DFT results

According to LDA, MgIrGa (I4mm, #107) has an atomic volume of 15 Å^3/atom. According to PET-OMAD-S (machine-learned potential), LaPd2Ga (R-3m) has a formation energy of -0.8 eV per atom. According to HSE06, Ru3Al5 (P-6m2, #187) has a formation energy of -0.5 eV per atom. At the r2SCAN level, Na2MgGeTe4 (I-42m, #121) shows a directionally averaged hole effective mass (harmonic mean) of 0.698 m0.